DFT results

Compound & Symmetry & System & Method & Remark & Result & observed \\
\hline
tetragonal intermetallic NbVFe$_{2}$ & P4/mmm & - & PBEsol+DMFT & - & largest persistent d-electron local moment in the paramagnet 0.317 μB; instantaneous d-shell moment (maximum over sites) 1.815 μB; quasiparticle mass enhancement 1/Z 1.437 & - \\
DyCo2Si2 & I4/mmm & (100) surface, 3.8 Å film & PBEsol & - & WF 4.2 eV & - \\
NbV3O8 & Pm & neutral O vacancy (site 8 of 8), 24-atom cell, from the pure elements & HSE06 & doubtful: it includes the strain energy of another functional's geometry & E$_{f}$ 4.2 eV & - \\
CsPb2F5 & I4/mmm & (100) surface, 4.7 Å film & HSEsol & doubtful: the cells may differ in a second way, such as a distortion that only some of them made, so their differences needn't come from the stated change & ionization energy 6.7 eV & - \\
SnGe3Te4 & R3m & neutral Ge vacancy, 32-atom cell & r2SCAN & - & average nearest-neighbor outward relaxation at the defect site 0.067 Å; largest atomic shift in the host crystal 0.203 Å & - \\
(010) triclinic Sc$_{5}$SeS$_{5}$ surface & P-1 & 5.5 Å thick film & r²SCAN+SOC & doubtful: it includes the strain energy of another functional's geometry & specific surface energy 1.6 J/m² & - \\
(110) cubic intermetallic Mg$_{2}$AuAg surface & Fm-3m & 9.2 Å thick film & PBEsol & - & WF 4.1 eV & - \\
Co2PdNi2 & - & (10-11) film, about 9 Å thick (on the ordered crystal's own axes), with Pt for the outermost Pd & PBEsol & - & total magnetic moment per atom 1.0 μB/atom & - \\
hexagonal Ga$_{2}$S$_{3}$ & - & Mn atom occupying a Ga lattice site (site 1 of 2), on 1 of 12 sublattice sites & PBEsol & - & calculated maximum bandgap in the neighbourhood of the Fermi energy 0.688 eV; calculated electronic gap between occupied and empty levels 0.000 eV & undoped Ga2S3 (Cc): band gap 3.2 eV \\
ZrWGe & Pnma & - & r2SCAN & - & electronic DOS in a window of about ±0.4 eV centered on the Fermi energy 0.389 states/eV per atom & - \\
orthorhombic ordered MgPt$_{2}$Al$_{0.5}$Ga$_{1.5}$ & Fmm2 & - & PET-MAD-S 1.6 (machine-learned potential) & - & incompressibility 114 GPa & - \\
YAuOSe & Cmme & N substituting for O, 1 in 8 & r2SCAN & - & cell parameter a 5.664 Å; b lattice parameter 5.596 Å; c lattice constant 9.582 Å; average of the 4 shortest interatomic distances from the doping site 2.216 Å; volume change per atom 0.912 % & - \\
(010) monoclinic ordered CdS$_{0.25}$Se$_{0.75}$ surface & C2/m & 5.9 Å thick film & LDA & doubtful: it includes the strain energy of another functional's geometry & specific surface energy 0.9 J/m² & - \\
orthorhombic scandium selenide (Sc$_{2}$Se$_{3}$) & Fddd & (001) surface plane, 22.8 Å thick film & PBEsol & - & conduction band minimum below the vacuum level 4.5 eV & - \\
monoclinic palladium silver fluoride (PdAgF$_{4}$) & C2/c & Se atom occupying a F lattice site (2-fold site), on 1 of 16 sublattice sites & OFR2 & doubtful: it includes the strain energy of another functional's geometry & substitution energy E$_{sub}$ 1.0 eV & - \\
rhombohedral magnesium zinc telluride (MgZn$_{6}$Te$_{7}$) & R3m & neutral Te antisite on the Zn site (site 6 of 6), 42-atom supercell & PBEsol & - & average nearest-neighbor outward relaxation at the defect site 0.304 Å; largest atomic shift in the host crystal 0.472 Å & - \\
rhombohedral intermetallic Y$_{4}$CuZn$_{2}$Ga & R-3m & Mg atom occupying a Zn lattice site, on 1 of 8 sublattice sites & optPBE-vdW & doubtful: it includes the strain energy of another functional's geometry & substitution energy E$_{sub}$ 0.7 eV & - \\
tetragonal yttrium zirconium germanide (YZrGe) & I4/mmm & - & PBEsol & - & volume per atom 22 Å³ per atom & - \\
CsCl-type RhIn & - & Bi atom occupying an In lattice site, on 1 of 16 sublattice sites & HSE06 & - & electronic DOS in a window of about ±0.4 eV centered on the Fermi energy 0.492 states/eV per atom & - \\
orthorhombic intermetallic CsIn$_{3}$ & F222 & neutral Cs monovacancy (16-fold site), indium-rich, 24 atoms/cell & PBEsol & - & E$_{f}$ 0.5 eV & - \\
tetragonal intermetallic TiCoAgAl & P4mm & - & mBEEF & - & electronic DOS in a window of about ±0.4 eV centered on the Fermi energy 0.844 states/eV per atom & - \\
Pt2CuGa & P4/mmm & - & SCAN & - & electronic DOS in a window of about ±0.4 eV centered on the Fermi energy 0.236 states/eV per atom & - \\
Ca2YPt9 & C2/m & Sc substituting for Ca, 1 in 6 & r²SCAN+D3(BJ) & - & electronic DOS in a window of about ±0.4 eV centered on the Fermi energy 0.610 states/eV per atom & - \\
trigonal TaSnS$_{2}$Se$_{2}$ & P-3m1 & neutral Sn antisite on the Ta site, 24-atom simulation cell, with respect to the elemental phases & HSE06+D3(BJ) & doubtful: it includes the strain energy of another functional's geometry & E$_{f}$ 1.8 eV & - \\
Zr2V3W & R-3m & - & PBEsol & - & incompressibility 171 GPa & - \\
trigonal uranium bismuth oxide (UBi$_{2}$O$_{6}$) & P-3m1 & (11-20) surface plane, 7.7 Å thick film & HISS & - & conduction band minimum below the vacuum level 2.8 eV & - \\
rock salt CrN & - & Ga atom occupying a Cr lattice site, on 1 of 16 sublattice sites & HSE06 & not the ground state & electronic DOS in a window of about ±0.4 eV centered on the Fermi energy 0.020 states/eV per atom; spin polarization around the Fermi energy 82.17 %; max. atomic spin moment m$_{s}$ 2.678 μB & - \\
Cs3KAc4Cl16 & R-3m & - & PBEsol & - & volume per atom 33 Å³ per atom & - \\
La2PTe & Pmmn & - & r2SCAN & - & Debye temperature Θ$_{D}$ from the average sound velocity 263.2 K & - \\
monoclinic magnesium silver indium selenide (MgAgInSe$_{3}$) & Cm & (010) surface plane, 6.4 Å thick film & HSE12s & - & conduction band minimum below the vacuum level 3.9 eV & - \\
(11-20) O3-NaTiS$_{2}$ surface & R-3m & 13.9 Å thick film & r2SCAN & - & WF 3.6 eV & - \\
tetragonal ordered CdSn$_{0.5}$Si$_{0.5}$As$_{2}$ & I-42m & Ag atom occupying a Cd lattice site, on 1 of 8 sublattice sites & mBEEF & - & electronic DOS in a window of about ±0.4 eV centered on the Fermi energy 0.192 states/eV per atom & - \\